When K2Ca(SeO3)2 (R-3m) is calculated with r²SCAN+rVV10, the formation enthalpy is -1.85 eV per atom.

When Fd-3m ZnGa2O4(110) on F-43m CdSe(110) is calculated with r²SCAN+rVV10 with HSE06 band edges, the VBO (film − the substrate) is -2.15 eV and the CBO (film − the substrate) is 0.876 eV.

When Si0.7Sc0.3O1.85/GaN is calculated with DFT (r2SCAN) (remark: a learned potential made the glass), the density ρ of the insulating film is 2.53 g/cc and the electronic dielectric constant of the gate insulator is 2.53.

We ran r²SCAN+rVV10 on Fm-3m Ag(100) on Cmcm AgCuS(110), fit 3 and found that its minimum interfacial distance is 2.67 Å and its interface dipole (ID) is -0.254 eV.